Relaxed structures from a DFT study of Zn on Hf's site near the interface of amorphous HfO2 on amorphous InGa3Zn2O8

They can include metastable forms and reference structures, such as a clean host or a free molecule. Learned potentials proposed many of the starting structures, and made any amorphous part.

A periodic cell (Ga30Hf39In10O160Zn21, charge -2), relaxed in r2SCAN:
260
Lattice="11 0 0 0 11 0 0 0 25.96" pbc="T T T"
O 8.308 1.535 0.008
Ga 0.877 4.8 0.137
O 6.166 8.452 0.061
O 0.715 1.423 0.507
Ga 1.759 9.487 0.46
O 4.145 0.001 0.621
O 4.481 5.718 0.733
Zn 4.733 1.837 0.906
O 10.251 5.839 0.935
O 0.422 8.171 0.873
O 3.332 8.469 0.866
In 9.84 2.477 1.161
O 7.742 9.981 1.278
Zn 7.307 0.869 1.622
O 1.802 5.521 1.632
O 7.159 5.851 1.692
Zn 7.046 7.985 1.764
In 9.818 9.803 1.8
Zn 5.658 4.559 1.985
Ga 4.455 9.79 2.004
O 1.092 10.389 1.982
O 6.175 2.622 2.126
Ga 1.471 1.309 2.203
O 3.201 2.065 2.237
Ga 0.507 6.796 2.23
O 8.966 7.775 2.34
In 3.459 6.767 2.393
O 9.384 0.852 2.486
O 0.63 3.076 2.469
Ga 8.884 5.646 2.502
O 8.93 3.759 2.593
Zn 2.609 3.873 2.71
O 5.194 8.081 2.826
O 5.796 0.055 2.929
O 1.728 7.822 3.168
O 4.228 4.92 3.379
Zn 7.501 2.923 3.545
O 3.393 10.158 3.497
O 10.59 5.859 3.558
Zn 4.127 1.02 3.685
Ga 1.56 9.634 3.714
Ga 0.147 4.132 3.924
O 10.309 9.619 3.993
O 1.191 0.76 4.106
O 8.183 6.036 4.297
Ga 6.752 10.632 4.418
In 10.095 0.792 4.489
In 9.047 7.946 4.478
O 1.885 4.317 4.62
Ga 5.405 7.863 4.681
O 7.068 8.862 4.683
O 8.038 0.918 4.949
O 3.49 6.921 4.896
O 10.246 2.978 5.049
O 6.636 3.53 5.113
Ga 3.478 5.07 5.159
O 3.715 1.957 5.271
Ga 7.215 5.181 5.543
O 1.627 9.318 5.595
O 5.893 6.427 5.707
O 5.869 0.216 5.947
In 1.926 1.262 6.015
Ga 2.757 8.027 6.141
Zn 5.078 2.905 6.16
O 4.572 8.683 6.368
O 9.721 7.9 6.46
O 10.814 0.33 6.568
Zn 10.994 9.33 6.639
Ga 7.441 1.076 6.74
Ga 10.451 3.391 6.811
O 4.091 4.528 6.844
Ga 4.743 10.38 7.097
O 1.071 2.659 7.32
O 10.532 5.14 7.309
O 7.931 5.185 7.277
O 3.037 0.021 7.401
Zn 5.653 7.23 7.398
O 6.316 2.296 7.569
O 9.1 2.313 7.586
Ga 9.119 6.606 7.616
O 2.038 7.417 7.723
O 8.304 10.748 7.793
Ga 9.919 0.627 8.206
O 7.396 7.636 8.238
Zn 0.935 5.87 8.28
O 5.77 10.397 8.613
In 7.692 3.587 8.665
O 0.395 9.799 8.655
Ga 4.213 4.653 8.769
O 4.551 6.646 8.884
Ga 7.441 9.412 8.856
Ga 2.193 10.325 8.889
Zn 1.775 2.648 9.027
Zn 5.463 1.519 9.175
O 3.775 2.857 9.154
O 10.2 6.893 9.214
Ga 2.855 7.377 9.456
O 6.014 4.607 9.583
O 2.373 5.452 9.604
O 3.456 9.168 9.582
O 1.948 0.763 9.967
O 9.911 0.988 10.042
Ga 10.721 8.678 10.009
O 7.177 2.03 10.083
O 8.946 9.316 10.13
In 6.328 6.631 10.178
O 8.866 4.147 10.438
O 6.426 8.826 10.485
O 1.339 7.822 10.605
Ga 9.558 5.857 10.677
Ga 4.865 9.883 10.672
O 4.839 0.705 10.788
O 1.141 3.133 10.765
Ga 8.309 0.916 11.015
Zn 0.494 0.431 11.143
In 3.307 1.991 11.215
O 8.148 6.843 11.182
Ga 1.848 4.797 11.425
Zn 7.215 3.458 11.54
O 3.546 4.018 11.699
O 10.974 5.311 11.691
Ga 7.957 8.79 11.691
O 5.081 6.68 11.86
O 0.085 9.592 11.859
In 10.267 3.136 12.031
O 7.691 10.665 12.211
O 4.525 9.369 12.389
O 8.341 2.092 12.497
Ga 4.738 5.062 12.536
Ga 1.135 8.026 12.498
O 10.964 1.276 12.809
O 2.11 6.307 12.82
O 2.786 0.916 12.915
O 6.242 4.122 12.968
Zn 5.695 8.051 13.193
O 1.274 3.701 13.334
O 10.585 7.394 13.405
O 7.602 8.222 13.382
Zn 10.374 10.4 13.471
Zn 3.462 10.211 13.639
O 9.7 4.188 13.817
Hf 0.244 5.506 13.883
Hf 7.401 0.791 14.093
Hf 1.544 1.913 14.113
O 2.107 8.609 14.051
O 4.308 5.24 14.38
Zn 8.916 7.423 14.555
O 5.711 2.016 14.7
Hf 3.176 6.92 14.723
O 8.925 10.668 14.728
O 4.917 7.935 14.962
O 0.554 10.826 15.044
Hf 5.754 4.009 15.056
O 8.441 2.121 15.335
O 6.124 10.601 15.253
O 1.656 5.665 15.37
O 3.001 2.415 15.493
O 3.303 10.564 15.524
O 7.349 5.042 15.585
O 10.07 5.936 15.617
O 0.342 2.239 15.732
Hf 9.154 4.057 15.837
Hf 9.933 0.849 16.107
Hf 4.601 0.979 16.128
O 7.943 7.855 16.168
Hf 1.562 9.461 16.165
Hf 6.157 8.852 16.437
O 2.698 7.678 16.602
O 10.987 8.108 16.689
O 5.396 3.94 17.021
O 10.961 4.129 17.079
Hf 0.688 6.211 17.103
Hf 1.819 2.996 17.154
O 10.129 10.382 17.487
O 5.967 1.216 17.588
O 5.471 7.187 17.553
O 8.439 4.279 17.732
Hf 6.848 5.632 17.813
Hf 9.131 8.487 17.753
O 9.515 1.847 17.865
O 3.501 1.881 17.879
O 4.928 9.723 17.888
O 7.494 9.697 17.878
O 2.151 10.096 17.885
O 2.188 4.834 18.003
O 1.046 1.763 18.524
Hf 3.669 8.089 18.467
O 8.22 6.85 18.702
Hf 5.276 2.834 18.821
Hf 10.057 3.658 18.931
O 10.731 5.777 18.906
O 1.642 7.52 18.98
Hf 10.088 0.432 19.245
Hf 6.418 10.943 19.216
Hf 2.706 0.489 19.326
O 6.079 4.767 19.411
O 10.124 8.425 19.535
O 3.822 6.442 19.662
O 6.93 2.098 19.799
O 4.655 0.915 19.933
Hf 1.781 5.632 19.929
O 3.256 9.438 20.094
O 8.38 10.812 20.099
O 0.786 10.796 20.163
O 0.746 3.898 20.287
O 8.873 4.533 20.317
O 9.893 2.088 20.435
O 4.22 3.42 20.462
Hf 9.453 6.505 20.486
Hf 0.938 8.789 20.547
O 6.153 9.727 20.864
O 2.4 1.589 21.11
Hf 4.734 5.319 21.203
Hf 7.585 3.254 21.312
O 0.399 6.766 21.266
O 8.057 7.684 21.342
Hf 0.599 2.27 21.527
O 2.651 5.586 21.744
Hf 8.094 9.636 21.788
Hf 4.371 9.1 21.93
O 10.296 9.446 21.896
O 6.648 4.927 21.974
O 5.266 7.177 22.005
Hf 4.212 1.984 22.102
O 2.263 8.426 22.132
O 6.245 2.186 22.547
O 4.368 10.996 22.498
O 9.137 5.761 22.576
O 8.748 2.76 22.895
O 4.265 4.021 22.919
Hf 7.189 6.702 22.978
O 0.595 3.46 23.102
Hf 1.614 6.754 23.079
O 0.328 0.969 23.166
O 7.001 8.768 23.393
O 8.648 10.707 23.468
Hf 9.753 4.285 23.794
Hf 10.683 10.135 23.758
O 0.301 8.158 23.946
O 3.209 1.731 23.987
O 4.164 8.942 24.011
O 3.041 6.33 24.433
Hf 7.14 2.262 24.456
O 0.282 5.773 24.512
O 5.75 6.027 24.468
Zn 4.227 10.928 24.543
Hf 1.357 1.99 24.671
O 6.259 0.387 24.841
Hf 4.116 4.484 24.811
O 8.327 6.94 24.811
O 8.034 4.106 24.898
O 1.456 10.432 24.91
Hf 7.488 9.856 25.1
Hf 4.538 7.544 25.301
O 5.455 3.055 25.429
Hf 10.166 7.358 25.394
O 10.679 3.463 25.492
O 2.33 3.759 25.483
O 9.595 9.442 25.484
Zn 7.206 5.586 25.773

A periodic cell (Ga30Hf39In10O160Zn21, charge -1, net moment 1 μB), relaxed in r2SCAN:
260
Lattice="11 0 0 0 11 0 0 0 25.96" pbc="T T T"
O 8.307 1.511 -0.002
Ga 0.905 4.749 0.124
O 6.167 8.449 0.057
O 0.727 1.407 0.509
Ga 1.752 9.476 0.459
O 4.166 0.012 0.612
O 4.492 5.746 0.711
O 3.341 8.477 0.842
Zn 4.75 1.85 0.935
O 10.264 5.809 0.927
O 0.434 8.15 0.864
In 9.838 2.468 1.163
O 7.744 9.971 1.281
Zn 7.321 0.863 1.638
O 1.824 5.491 1.6
O 7.162 5.848 1.696
Zn 7.048 7.977 1.774
In 9.819 9.787 1.81
Zn 5.681 4.563 2.018
Ga 4.466 9.79 2.002
O 1.086 10.376 1.978
O 6.193 2.624 2.121
Ga 1.472 1.298 2.217
O 3.205 2.051 2.241
Ga 0.522 6.762 2.213
O 8.974 7.76 2.333
In 3.468 6.766 2.387
O 9.383 0.842 2.482
O 0.632 3.064 2.461
Ga 8.892 5.632 2.508
O 8.923 3.745 2.586
Zn 2.622 3.859 2.72
O 5.197 8.082 2.817
O 5.794 0.055 2.927
O 1.737 7.804 3.144
O 4.236 4.926 3.366
O 10.603 5.84 3.546
O 3.386 10.15 3.478
Zn 7.517 2.895 3.568
Zn 4.119 1.003 3.704
Ga 1.556 9.615 3.709
Ga 0.159 4.117 3.926
O 10.311 9.608 3.986
O 1.191 0.751 4.104
O 8.196 6.024 4.298
Ga 6.752 10.631 4.42
In 10.096 0.781 4.494
In 9.05 7.937 4.479
O 1.902 4.315 4.606
Ga 5.405 7.865 4.679
O 7.072 8.86 4.664
O 8.033 0.931 4.936
O 3.494 6.923 4.889
O 10.253 2.969 5.048
O 6.621 3.533 5.104
Ga 3.488 5.075 5.159
O 3.707 1.949 5.279
Ga 7.215 5.176 5.542
O 1.625 9.302 5.583
O 5.897 6.428 5.699
O 5.872 0.214 5.946
In 1.919 1.25 6.024
Ga 2.763 8.024 6.145
Zn 5.072 2.901 6.166
O 4.576 8.683 6.362
O 9.722 7.896 6.458
O 10.814 0.321 6.563
Zn 0.002 9.319 6.649
Ga 7.445 1.08 6.74
Ga 10.447 3.388 6.813
O 4.094 4.53 6.842
Ga 4.744 10.378 7.099
O 1.064 2.651 7.325
O 10.531 5.138 7.306
O 7.928 5.182 7.277
O 3.034 0.008 7.4
Zn 5.656 7.224 7.396
O 6.314 2.296 7.568
O 9.094 2.306 7.579
Ga 9.117 6.604 7.617
O 2.037 7.42 7.723
O 8.306 10.745 7.785
Ga 9.921 0.62 8.206
O 7.396 7.635 8.238
Zn 0.93 5.872 8.28
O 5.771 10.398 8.614
In 7.69 3.586 8.666
O 0.393 9.804 8.656
Ga 4.214 4.654 8.772
O 4.55 6.644 8.882
Ga 7.44 9.412 8.854
Ga 2.194 10.325 8.898
Zn 1.771 2.65 9.031
Zn 5.464 1.516 9.174
O 3.772 2.859 9.153
O 10.199 6.893 9.212
Ga 2.855 7.378 9.457
O 6.014 4.607 9.591
O 2.369 5.455 9.606
O 3.457 9.167 9.587
O 1.948 0.764 9.975
O 9.91 0.992 10.042
Ga 10.718 8.681 10.009
O 7.176 2.031 10.083
O 8.943 9.32 10.131
In 6.329 6.635 10.178
O 8.865 4.148 10.441
O 6.425 8.828 10.487
O 1.335 7.827 10.606
Ga 9.556 5.859 10.676
Ga 4.864 9.883 10.677
O 4.84 0.705 10.789
O 1.136 3.135 10.77
Ga 8.306 0.917 11.015
Zn 0.489 0.437 11.147
In 3.31 1.993 11.214
O 8.148 6.847 11.187
Ga 1.844 4.802 11.421
Zn 7.209 3.46 11.536
O 3.542 4.021 11.7
O 10.971 5.316 11.695
Ga 7.955 8.792 11.691
O 5.08 6.685 11.86
O 0.082 9.599 11.862
In 10.262 3.138 12.026
O 7.693 10.667 12.216
O 4.522 9.373 12.396
O 8.338 2.094 12.5
Ga 4.737 5.065 12.527
Ga 1.131 8.036 12.498
O 10.968 1.284 12.82
O 2.106 6.317 12.825
O 2.799 0.931 12.929
O 6.239 4.123 12.97
Zn 5.69 8.054 13.194
O 1.278 3.714 13.341
O 10.584 7.403 13.412
O 7.595 8.23 13.385
Zn 10.366 10.403 13.472
Zn 3.458 10.218 13.642
O 9.701 4.188 13.821
Hf 0.24 5.514 13.881
Hf 7.404 0.796 14.089
Hf 1.548 1.93 14.109
O 2.104 8.617 14.059
O 4.301 5.242 14.375
Zn 8.913 7.439 14.549
O 5.713 2.018 14.702
Hf 3.171 6.92 14.717
O 8.917 10.669 14.735
Hf 5.742 4.011 15.044
O 4.911 7.941 14.968
O 0.534 10.804 15.053
O 8.448 2.127 15.339
O 6.119 10.61 15.271
O 1.65 5.669 15.371
O 3.012 2.427 15.504
O 3.299 10.571 15.535
O 7.331 5.053 15.591
O 10.061 5.946 15.622
O 0.371 2.209 15.754
Hf 9.136 4.072 15.829
Hf 9.931 0.846 16.11
Hf 4.595 0.986 16.123
O 7.931 7.865 16.166
Hf 1.559 9.457 16.158
Hf 6.149 8.856 16.436
O 2.691 7.672 16.605
O 10.982 8.111 16.698
O 5.394 3.933 17.02
O 10.952 4.121 17.072
Hf 0.679 6.21 17.095
Hf 1.817 2.988 17.16
O 10.106 10.381 17.501
O 5.954 1.211 17.611
O 5.458 7.192 17.555
O 8.427 4.276 17.733
Hf 9.123 8.487 17.747
Hf 6.839 5.637 17.8
O 9.509 1.84 17.877
O 3.497 1.872 17.894
O 4.925 9.726 17.921
O 7.48 9.691 17.901
O 2.15 10.076 17.897
O 2.182 4.83 18.008
O 1.045 1.761 18.549
Hf 3.655 8.098 18.456
O 8.216 6.846 18.695
Hf 5.27 2.843 18.808
Hf 10.046 3.655 18.921
O 10.727 5.771 18.905
O 1.633 7.516 18.988
Hf 6.396 10.938 19.217
Hf 10.055 0.424 19.256
Hf 2.683 0.483 19.329
O 6.055 4.778 19.406
O 10.114 8.423 19.538
O 3.824 6.468 19.676
O 6.914 2.106 19.802
Hf 1.77 5.621 19.923
O 4.637 0.929 19.98
O 3.238 9.436 20.113
O 8.342 10.801 20.121
O 0.76 10.793 20.175
O 0.732 3.89 20.295
O 8.862 4.537 20.31
O 9.861 2.087 20.443
O 4.179 3.444 20.439
Hf 9.444 6.505 20.474
Hf 0.927 8.778 20.539
O 6.094 9.747 20.924
O 2.394 1.564 21.138
Hf 4.735 5.321 21.177
Hf 7.602 3.246 21.307
O 0.39 6.759 21.263
O 8.029 7.67 21.336
Hf 0.585 2.254 21.52
O 2.651 5.573 21.736
Hf 8.088 9.622 21.81
Hf 4.336 8.998 21.925
O 10.271 9.42 21.905
O 6.641 4.923 21.967
O 5.242 7.174 22.027
Hf 4.22 2.049 22.051
O 2.261 8.403 22.139
O 4.479 0.001 22.476
O 6.242 2.188 22.535
O 9.144 5.745 22.579
O 8.748 2.743 22.901
O 4.25 3.995 22.919
Hf 7.222 6.675 22.994
O 0.603 3.428 23.099
Hf 1.597 6.72 23.073
O 0.315 0.946 23.169
O 7.025 8.736 23.417
O 8.645 10.7 23.476
Hf 9.766 4.261 23.796
Hf 10.672 10.11 23.762
O 3.254 1.585 23.936
O 0.311 8.139 23.951
O 4.157 9.006 24.004
O 3.059 6.344 24.409
Hf 7.148 2.251 24.451
O 0.299 5.742 24.511
O 5.763 6.026 24.462
Zn 4.283 10.929 24.57
Hf 1.366 1.914 24.674
O 6.26 0.373 24.822
Hf 4.143 4.505 24.817
O 8.341 6.903 24.819
O 8.043 4.089 24.902
O 1.447 10.442 24.912
Hf 7.501 9.848 25.116
Hf 4.545 7.553 25.291
O 5.45 3.045 25.411
O 2.368 3.698 25.428
Hf 10.179 7.329 25.402
O 10.698 3.423 25.482
O 9.597 9.416 25.484
Zn 7.214 5.565 25.785

A periodic cell (Ga30Hf39In10O160Zn21), relaxed in r2SCAN:
260
Lattice="11 0 0 0 11 0 0 0 25.96" pbc="T T T"
O 8.285 1.501 0.018
O 6.205 8.404 0.033
Ga 0.92 4.726 0.13
O 0.64 1.375 0.544
Ga 1.757 9.464 0.469
O 4.223 0.014 0.694
O 4.518 5.738 0.662
O 3.375 8.486 0.795
O 10.304 5.774 0.934
O 0.466 8.125 0.873
Zn 4.755 1.879 0.976
In 9.799 2.469 1.198
O 7.762 9.937 1.286
O 1.862 5.468 1.585
Zn 7.32 0.83 1.657
O 7.172 5.851 1.707
Zn 7.068 7.969 1.789
In 9.837 9.774 1.835
O 1.106 10.362 1.991
O 6.203 2.627 2.127
Zn 5.721 4.558 2.068
Ga 4.489 9.775 2.062
Ga 1.448 1.296 2.237
O 3.19 2.04 2.242
Ga 0.552 6.736 2.223
O 9.001 7.737 2.335
In 3.493 6.756 2.363
O 9.364 0.825 2.507
O 0.628 3.07 2.46
Ga 8.903 5.627 2.533
O 8.901 3.743 2.605
Zn 2.639 3.849 2.737
O 5.209 8.074 2.814
O 5.812 0.052 2.953
O 1.774 7.791 3.127
O 4.251 4.939 3.355
O 3.399 10.137 3.518
Zn 7.527 2.851 3.606
O 10.622 5.828 3.553
Zn 4.115 0.998 3.72
Ga 1.566 9.597 3.723
Ga 0.182 4.11 3.946
O 10.324 9.597 3.989
O 1.19 0.748 4.11
O 8.21 6.02 4.31
In 10.098 0.771 4.518
In 9.059 7.931 4.492
Ga 6.763 10.629 4.451
O 1.928 4.32 4.6
Ga 5.404 7.863 4.692
O 7.078 8.853 4.657
O 8.031 0.95 4.948
O 3.509 6.932 4.893
O 10.265 2.965 5.056
O 6.599 3.542 5.097
Ga 3.51 5.088 5.166
O 3.703 1.951 5.283
Ga 7.22 5.171 5.548
O 1.624 9.283 5.587
O 5.904 6.424 5.702
O 5.878 0.213 5.966
In 1.921 1.241 6.037
Zn 5.067 2.898 6.179
Ga 2.776 8.022 6.161
O 4.588 8.682 6.374
O 9.727 7.895 6.466
O 10.82 0.312 6.567
Zn 0.015 9.307 6.673
Ga 7.451 1.084 6.763
Ga 10.451 3.386 6.824
O 4.099 4.534 6.848
Ga 4.75 10.374 7.119
O 1.068 2.646 7.33
O 10.536 5.138 7.31
O 7.933 5.181 7.279
Zn 5.668 7.214 7.404
O 3.035 10.995 7.404
O 6.315 2.304 7.573
O 9.096 2.3 7.581
Ga 9.12 6.604 7.624
O 2.041 7.426 7.734
O 8.314 10.738 7.788
Ga 9.928 0.613 8.215
O 7.402 7.634 8.246
Zn 0.933 5.874 8.289
O 5.779 10.405 8.629
In 7.697 3.588 8.667
O 0.395 9.812 8.665
Ga 4.218 4.655 8.782
O 4.555 6.64 8.886
Ga 7.446 9.411 8.865
Ga 2.201 10.321 8.911
Zn 1.778 2.648 9.034
Zn 5.465 1.52 9.182
O 3.777 2.859 9.157
O 10.203 6.897 9.215
Ga 2.862 7.378 9.469
O 6.022 4.604 9.607
O 2.373 5.457 9.612
O 3.468 9.166 9.595
O 1.958 0.764 9.982
O 9.913 0.994 10.047
Ga 10.721 8.684 10.016
O 7.186 2.024 10.073
O 8.948 9.32 10.139
In 6.331 6.638 10.187
O 8.871 4.151 10.438
O 6.43 8.829 10.496
O 1.339 7.837 10.611
Ga 9.557 5.866 10.676
Ga 4.872 9.888 10.686
O 4.851 0.712 10.806
O 1.126 3.134 10.766
Ga 8.309 0.915 11.019
Zn 0.494 0.443 11.149
In 3.314 1.99 11.223
O 8.15 6.847 11.197
Ga 1.838 4.795 11.418
Zn 7.195 3.459 11.511
O 3.536 4.02 11.7
O 10.977 5.327 11.69
Ga 7.959 8.788 11.699
O 5.066 6.702 11.858
O 0.085 9.608 11.87
In 10.247 3.145 12.01
O 7.706 10.664 12.223
O 4.529 9.388 12.408
O 8.318 2.1 12.501
Ga 4.724 5.08 12.515
Ga 1.131 8.046 12.502
O 10.944 1.29 12.815
O 2.111 6.33 12.831
O 2.778 0.933 12.935
O 6.24 4.145 12.942
Zn 5.687 8.061 13.202
O 1.274 3.722 13.328
O 10.582 7.411 13.412
O 7.592 8.231 13.395
Zn 10.353 10.409 13.471
Zn 3.452 10.227 13.645
O 9.695 4.201 13.807
Hf 0.241 5.523 13.869
Hf 7.396 0.799 14.081
Hf 1.513 1.935 14.098
O 2.098 8.63 14.069
O 4.31 5.247 14.371
Zn 8.901 7.421 14.55
O 5.695 2.021 14.673
Hf 3.171 6.921 14.711
O 8.912 10.675 14.742
Hf 5.772 4.021 14.996
O 4.902 7.957 14.976
O 0.535 10.837 15.061
O 8.424 2.134 15.337
O 6.113 10.625 15.287
O 1.65 5.666 15.367
O 2.97 2.404 15.51
O 3.312 10.566 15.55
O 7.348 5.072 15.569
O 10.064 5.953 15.617
O 0.31 2.256 15.726
Hf 9.156 4.066 15.812
Hf 9.914 0.858 16.111
Hf 4.585 1.004 16.107
Hf 1.551 9.467 16.142
O 7.908 7.865 16.175
Hf 6.143 8.873 16.445
O 2.667 7.669 16.597
O 10.971 8.127 16.685
O 5.403 3.915 16.971
O 10.954 4.134 17.077
Hf 0.681 6.23 17.08
Hf 1.798 2.994 17.15
O 5.439 7.204 17.538
O 10.099 10.391 17.504
O 5.931 1.193 17.628
O 8.422 4.283 17.709
Hf 6.853 5.671 17.741
Hf 9.118 8.501 17.738
O 9.478 1.839 17.887
O 3.494 1.883 17.904
O 7.471 9.699 17.926
O 2.156 10.053 17.899
O 2.187 4.834 18.007
O 4.933 9.728 17.984
Hf 3.63 8.127 18.429
O 1.019 1.746 18.513
Hf 5.278 2.868 18.745
O 8.219 6.851 18.674
Hf 10.028 3.655 18.902
O 10.723 5.776 18.893
O 1.616 7.517 18.983
Hf 6.36 10.939 19.25
Hf 10.023 0.418 19.26
Hf 2.661 0.491 19.324
O 6.027 4.816 19.34
O 10.105 8.436 19.532
O 3.826 6.542 19.688
O 6.888 2.116 19.79
Hf 1.757 5.614 19.904
O 4.611 0.925 20.058
O 3.217 9.454 20.129
O 8.31 10.795 20.15
O 0.738 10.799 20.175
O 4.137 3.491 20.34
O 0.703 3.889 20.287
O 8.837 4.533 20.28
Hf 9.441 6.5 20.439
O 9.82 2.09 20.456
Hf 0.926 8.774 20.532
O 2.368 1.621 21.078
Hf 4.768 5.322 21.087
O 6.038 9.82 21.073
Hf 7.643 3.205 21.295
O 0.384 6.754 21.252
O 8.015 7.653 21.309
Hf 0.56 2.261 21.516
O 2.657 5.55 21.703
Hf 8.108 9.6 21.831
Hf 4.235 2.158 21.93
O 6.661 4.885 21.917
Hf 4.356 8.857 21.863
O 10.284 9.387 21.915
O 5.278 7.14 21.968
O 2.276 8.359 22.133
O 6.218 2.119 22.5
O 9.157 5.713 22.537
O 8.724 2.727 22.938
O 4.295 4.032 22.851
Hf 7.279 6.621 22.977
Hf 1.594 6.676 23.045
O 0.525 3.426 23.104
O 3.676 0.484 23.186
O 0.296 0.931 23.17
O 7.143 8.655 23.451
O 8.684 10.679 23.489
O 3.125 1.752 23.727
Hf 9.726 4.279 23.828
Hf 10.701 10.076 23.766
O 4.332 8.964 23.879
O 0.353 8.114 23.966
Hf 7.145 2.211 24.438
O 5.788 5.998 24.423
O 3.083 6.337 24.372
O 0.317 5.71 24.513
Hf 1.211 1.932 24.707
O 6.322 0.31 24.786
Hf 4.157 4.491 24.773
O 8.418 6.77 24.801
Zn 4.462 10.686 24.794
O 8.008 4.05 24.924
O 1.458 10.468 24.937
Hf 7.566 9.802 25.127
Hf 4.58 7.51 25.273
O 5.404 2.98 25.36
O 2.367 3.649 25.367
Hf 10.221 7.298 25.417
O 10.693 3.394 25.49
O 9.632 9.375 25.491
Zn 7.203 5.545 25.801
